Calculated properties

Si(100)(2×1) with two F atoms per dimer (one on each Si), etch step (*Si)2(*SiF)SiF + NH3(g) → (*Si)2(*SiF)Si(NH2) + HF(g) (NH3 replacing F), lateral cell size: 1.18 nm² by transition-state theory on RPBE//r²SCAN+rVV10 (remark: r2SCAN+rVV10 missed its lab check on barriers; the products lie above the transition state) -> log10 of the rate of crossing the barrier in s⁻¹ (from the gas at 1 Torr, per free site, 25 °C) -10.8, log10 of the rate of crossing the barrier in s⁻¹ (from the gas at 1 Torr, per free site, 250 °C) -5.2, log10 of the rate of crossing the barrier in s⁻¹ (from the gas at 1 Torr, per free site, 600 °C) -2.1
β-Si3N4(0001) with 6.0 surface NH2 and 6.0 surface NH species per square nanometre, reaction N-H* + Si2Cl6 → N-Si(SiCl3)Cl2* + HCl (first ligand exchange; SiCl3 = trichlorosilyl), 1.50 nm² simulation cell by transition-state theory on rev-vdW-DF2//r²SCAN+rVV10 (remark: r2SCAN+rVV10 missed its lab check on barriers) -> log10 of the rate of crossing the barrier in s⁻¹ (from the gas at 1 Torr, per free site, 100 °C) 0.3, log10 of the rate of crossing the barrier in s⁻¹ (from the gas at 1 Torr, per free site, 200 °C) 0.1, log10 of the rate of crossing the barrier in s⁻¹ (from the gas at 1 Torr, per free site, 300 °C) -0.1, log10 of the rate of crossing the barrier in s⁻¹ (from the gas at 1 Torr, per free site, 400 °C) -0.2, log10 of the rate constant of crossing the barrier in s⁻¹ (from the adsorbed state, 100 °C) 5.7, log10 of the rate constant of crossing the barrier in s⁻¹ (from the adsorbed state, 200 °C) 7.2
In2O3(111) (bixbyite, Ia-3, clean surface), etch step CH3F(g) → CH3 (on 1 O) + F (on 2 In) (CH3F breaking its C-F bond), lateral cell size: 1.78 nm² by transition-state theory on HSE06-D3(BJ)//r²SCAN+rVV10 (remark: not checked against measurements) -> log10 of the rate of crossing the barrier in s⁻¹ (from the gas at 1 Torr, per free site, 25 °C) -19.4, log10 of the rate of crossing the barrier in s⁻¹ (from the gas at 1 Torr, per free site, 250 °C) -9.7, log10 of the rate of crossing the barrier in s⁻¹ (from the gas at 1 Torr, per free site, 600 °C) -4.2, log10 of the rate constant of crossing the barrier in s⁻¹ (from the adsorbed state, 25 °C) -18.3, log10 of the rate constant of crossing the barrier in s⁻¹ (from the adsorbed state, 250 °C) -5.0, log10 of the rate constant of crossing the barrier in s⁻¹ (from the adsorbed state, 600 °C) 2.2
otherwise H-covered Si0.5Ge0.5(001)-2×1, strained to the lattice of Si (−2.0%), reaction Ge2H6(g) → GeH3* + GeH3* (dissociative adsorption; GeH3 goes to the Si atom and GeH3 to the Ge atom) at the two atoms of one dimer (bare Si and bare Ge), 2.36 nm² cell by transition-state theory on r²SCAN+rVV10 (remark: this method missed its lab check on barriers; a lower path may exist; one random arrangement of the alloy) -> log10 of the rate of crossing the barrier in s⁻¹ (from the gas at 1 Torr, per free site, 400 °C) -0.2, log10 of the rate of crossing the barrier in s⁻¹ (from the gas at 1 Torr, per free site, 600 °C) 0.3, log10 of the rate of crossing the barrier in s⁻¹ (from the gas at 1 Torr, per free site, 800 °C) 0.7, log10 of the rate of crossing the barrier in s⁻¹ (from the gas at 1 Torr, per free site, 1000 °C) 0.9, log10 of the rate constant of crossing the barrier in s⁻¹ (from the adsorbed state, 400 °C) 6.7, log10 of the rate constant of crossing the barrier in s⁻¹ (from the adsorbed state, 600 °C) 8.0
clean InP(001)-2×4 with mixed dimers, reaction SiH4(g) → SiH3* + H* (dissociative adsorption; SiH3 goes to the P atom and H to the In atom) at the two atoms of one dimer (bare In and bare P), 2.77 nm² cell by transition-state theory on HSE06-D3(BJ)//r²SCAN+rVV10 (remark: r2SCAN+rVV10 missed its lab check on barriers) -> log10 of the rate of crossing the barrier in s⁻¹ (from the gas at 1 Torr, per free site, 400 °C) -0.8, log10 of the rate of crossing the barrier in s⁻¹ (from the gas at 1 Torr, per free site, 550 °C) -0.1, log10 of the rate of crossing the barrier in s⁻¹ (from the gas at 1 Torr, per free site, 700 °C) 0.4, log10 of the rate constant of crossing the barrier in s⁻¹ (from the adsorbed state, 400 °C) 6.4, log10 of the rate constant of crossing the barrier in s⁻¹ (from the adsorbed state, 550 °C) 7.4
otherwise H-covered 4H-SiC(000-1), reaction SiH4(g) → SiH3* + H* (dissociative adsorption) at two neighbouring top atoms (bare C and bare C), 0.98 nm² cell by transition-state theory on rev-vdW-DF2//r²SCAN+rVV10 (remark: r2SCAN+rVV10 missed its lab check on barriers; a spin crossing wasn't calculated; its electronic state is in doubt) -> log10 of the rate of crossing the barrier in s⁻¹ (from the gas at 1 Torr, per free site, 1100 °C) 4.2, log10 of the rate of crossing the barrier in s⁻¹ (from the gas at 1 Torr, per free site, 1350 °C) 4.2, log10 of the rate of crossing the barrier in s⁻¹ (from the gas at 1 Torr, per free site, 1600 °C) 4.2
hydroxylated α-cristobalite SiO2(101) with 4.9 single silanols per nm², reaction O-Hf(C5H5)(NMe2)(OH)* + H2O → O-Hf(C5H5)(OH)2* + HNMe2 (co-reactant's ligand exchange; following O-H* + HfCp(NMe2)3 → O-Hf(C5H5)(NMe2)2* + HNMe2 and then O-Hf(C5H5)(NMe2)2* + H2O → O-Hf(C5H5)(NMe2)(OH)* + HNMe2; the grafted Hf is bonded to one O of the surface), 1.63 nm² simulation cell by transition-state theory on RPBE//r²SCAN+rVV10 (remark: r2SCAN+rVV10 missed its lab check on barriers) -> log10 of the rate of crossing the barrier in s⁻¹ (from the gas at 1 Torr, per free site, 100 °C) -4.7, log10 of the rate of crossing the barrier in s⁻¹ (from the gas at 1 Torr, per free site, 200 °C) -3.6, log10 of the rate of crossing the barrier in s⁻¹ (from the gas at 1 Torr, per free site, 300 °C) -2.9, log10 of the rate of crossing the barrier in s⁻¹ (from the gas at 1 Torr, per free site, 400 °C) -2.5, log10 of the rate constant of crossing the barrier in s⁻¹ (from the adsorbed state, 100 °C) 4.0, log10 of the rate constant of crossing the barrier in s⁻¹ (from the adsorbed state, 200 °C) 5.6
H-terminated Si(001)-(2×1) apart from the reaction site, with one Ga atom in the nearest equivalent top-layer site not bonded to the reaction site, reaction SiH2Cl2(g) → SiH2Cl* + Cl* (dissociative adsorption) at the two atoms of one dimer (bare Si and bare Si), no H bonded to Ga, surface unit cell of 2.36 nm² by transition-state theory on r²SCAN+rVV10 (remark: this method missed its lab check on barriers) -> log10 of the rate of crossing the barrier in s⁻¹ (from the gas at 1 Torr, per free site, 400 °C) 3.4, log10 of the rate of crossing the barrier in s⁻¹ (from the gas at 1 Torr, per free site, 600 °C) 2.9, log10 of the rate of crossing the barrier in s⁻¹ (from the gas at 1 Torr, per free site, 800 °C) 2.7, log10 of the rate of crossing the barrier in s⁻¹ (from the gas at 1 Torr, per free site, 1000 °C) 2.6, log10 of the rate constant of crossing the barrier in s⁻¹ (from the adsorbed state, 400 °C) 10.9, log10 of the rate constant of crossing the barrier in s⁻¹ (from the adsorbed state, 600 °C) 11.1
otherwise Cl-covered Ge(001) with a (2×1) reconstruction, reaction SiH4(g) → SiH3* + H* (dissociative adsorption) at the two atoms of one dimer (bare Ge and bare Ge), 2.56 nm² simulation cell by transition-state theory on r²SCAN+rVV10 (remark: this method missed its lab check on barriers) -> log10 of the rate of crossing the barrier in s⁻¹ (from the gas at 1 Torr, per free site, 300 °C) 2.9, log10 of the rate of crossing the barrier in s⁻¹ (from the gas at 1 Torr, per free site, 400 °C) 3.0, log10 of the rate of crossing the barrier in s⁻¹ (from the gas at 1 Torr, per free site, 500 °C) 3.1
clean (-111)-oriented slab of monoclinic ZrO2, etch step NF3(g) → 2 F (each on 1 Zr) + F (on 2 Zr) + N (on 1 O), which forms NO, where the NO is held as a cation (NF3 breaking its N-F bond), in-plane supercell area: 1.33 nm2 by transition-state theory on rev-vdW-DF2//r²SCAN+rVV10 (remark: not checked against measurements) -> log10 of the rate of crossing the barrier in s⁻¹ (from the gas at 1 Torr, per free site, 25 °C) 3.5, log10 of the rate of crossing the barrier in s⁻¹ (from the gas at 1 Torr, per free site, 250 °C) 2.7, log10 of the rate of crossing the barrier in s⁻¹ (from the gas at 1 Torr, per free site, 600 °C) 2.5, log10 of the rate constant of crossing the barrier in s⁻¹ (from the adsorbed state, 25 °C) 9.9, log10 of the rate constant of crossing the barrier in s⁻¹ (from the adsorbed state, 250 °C) 10.9, log10 of the rate constant of crossing the barrier in s⁻¹ (from the adsorbed state, 600 °C) 11.5
clean GaAs(001)-c(4×4)β surface, reaction AsH3(g) → AsH2* + H* (dissociative adsorption) at the two atoms of one dimer (bare As and bare As), site: central dimer of a block, cell area: 1.28 nm² by transition-state theory on r²SCAN+rVV10 (remark: this method missed its lab check on barriers) -> log10 of the rate of crossing the barrier in s⁻¹ (from the gas at 1 Torr, per free site, 400 °C) -7.5, log10 of the rate of crossing the barrier in s⁻¹ (from the gas at 1 Torr, per free site, 550 °C) -5.5, log10 of the rate of crossing the barrier in s⁻¹ (from the gas at 1 Torr, per free site, 700 °C) -4.1, log10 of the rate constant of crossing the barrier in s⁻¹ (from the adsorbed state, 400 °C) 0.2, log10 of the rate constant of crossing the barrier in s⁻¹ (from the adsorbed state, 550 °C) 2.4
clean Ru(0001), etch step CH3Cl(g) → CH3 (on 3 Ru) + Cl (on 3 Ru) (CH3Cl breaking its C-Cl bond), in-plane supercell area: 1.01 nm2 by transition-state theory on rev-vdW-DF2//r²SCAN+rVV10 (remark: not checked against measurements) -> log10 of the rate of crossing the barrier in s⁻¹ (from the gas at 1 Torr, per free site, 25 °C) 2.8, log10 of the rate of crossing the barrier in s⁻¹ (from the gas at 1 Torr, per free site, 250 °C) 2.4, log10 of the rate of crossing the barrier in s⁻¹ (from the gas at 1 Torr, per free site, 600 °C) 2.4, log10 of the rate constant of crossing the barrier in s⁻¹ (from the adsorbed state, 25 °C) 3.2, log10 of the rate constant of crossing the barrier in s⁻¹ (from the adsorbed state, 250 °C) 7.0, log10 of the rate constant of crossing the barrier in s⁻¹ (from the adsorbed state, 600 °C) 9.0
clean GaN(0001) 2x2, Ga adatom model, reaction N2H4(g) → NH2* + NH2* (dissociative adsorption; NH2 goes to the Ga rest atom and NH2 to the Ga adatom) at an adatom and the nearest rest atom (bare Ga and bare Ga), 1.05 nm² simulation cell by transition-state theory on HSE06-D3(BJ)//r²SCAN+rVV10 (remark: r2SCAN+rVV10 missed its lab check on barriers) -> log10 of the rate of crossing the barrier in s⁻¹ (from the gas at 1 Torr, per free site, 700 °C) 3.8, log10 of the rate of crossing the barrier in s⁻¹ (from the gas at 1 Torr, per free site, 900 °C) 3.6, log10 of the rate of crossing the barrier in s⁻¹ (from the gas at 1 Torr, per free site, 1100 °C) 3.4, log10 of the rate constant of crossing the barrier in s⁻¹ (from the adsorbed state, 700 °C) 6.0, log10 of the rate constant of crossing the barrier in s⁻¹ (from the adsorbed state, 900 °C) 7.3, log10 of the rate constant of crossing the barrier in s⁻¹ (from the adsorbed state, 1100 °C) 8.3
amorphous Al2O3 with 7.2 × 10¹⁴ F atoms/cm², etch step *AlF + HCl(g) → *AlF-Cl + H (on 1 O) (HCl splitting its H-Cl bond), at a site with one Al that starts bonded to F at 1.78, O at 1.80, O at 1.88, O at 1.88 and O at 1.88 Å, 1.11 nm² cell by transition-state theory on rev-vdW-DF2//r²SCAN+rVV10 (remark: not checked against measurements; a lower path may exist; a surface atom is also pulled from its site; one patch of a glass that a learned potential made; one site of one small amorphous model; the surface is metastable, as it has a lower form) -> log10 of the rate of crossing the barrier in s⁻¹ (from the gas at 1 Torr, per free site, 250 °C) 4.9, log10 of the rate of crossing the barrier in s⁻¹ (from the gas at 1 Torr, per free site, 600 °C) 4.1, log10 of the rate constant of crossing the barrier in s⁻¹ (from the adsorbed state, 25 °C) 6.8, log10 of the rate constant of crossing the barrier in s⁻¹ (from the adsorbed state, 250 °C) 9.4, log10 of the rate constant of crossing the barrier in s⁻¹ (from the adsorbed state, 600 °C) 10.9
bare amorphous HfO2, ligand transfer O* + CCl4 → O-CCl3* + Cl*, which hands Cl to a top Hf atom (originally bonded to 5 O), 1.19 nm² cell by transition-state theory on rev-vdW-DF2//r²SCAN+rVV10 (remark: not checked against measurements; a lower path may exist; one patch of a glass that a learned potential made) -> log10 of the rate of crossing the barrier in s⁻¹ (from the gas at 1 Torr, per free site, 150 °C) 2.4, log10 of the rate of crossing the barrier in s⁻¹ (from the gas at 1 Torr, per free site, 250 °C) 2.3, log10 of the rate of crossing the barrier in s⁻¹ (from the gas at 1 Torr, per free site, 350 °C) 2.3, log10 of the rate constant of crossing the barrier in s⁻¹ (from the adsorbed state, 150 °C) 5.7, log10 of the rate constant of crossing the barrier in s⁻¹ (from the adsorbed state, 250 °C) 7.1, log10 of the rate constant of crossing the barrier in s⁻¹ (from the adsorbed state, 350 °C) 8.1
bare Al0.5Ga0.5As(110) surface, reaction PH3(g) → PH2* + H* (dissociative adsorption; PH2 goes to the Ga atom and H to the As atom) at two bonded surface atoms (bare Ga and bare As), 1.36 nm² simulation cell by transition-state theory on ωB97M-V//r²SCAN+rVV10 (remark: r2SCAN+rVV10 missed its lab check on barriers; one random arrangement of the alloy) -> log10 of the rate of crossing the barrier in s⁻¹ (from the gas at 1 Torr, per free site, 400 °C) -4.4, log10 of the rate of crossing the barrier in s⁻¹ (from the gas at 1 Torr, per free site, 550 °C) -3.1, log10 of the rate of crossing the barrier in s⁻¹ (from the gas at 1 Torr, per free site, 700 °C) -2.2, log10 of the rate constant of crossing the barrier in s⁻¹ (from the adsorbed state, 400 °C) 0.4, log10 of the rate constant of crossing the barrier in s⁻¹ (from the adsorbed state, 550 °C) 2.6, log10 of the rate constant of crossing the barrier in s⁻¹ (from the adsorbed state, 700 °C) 4.1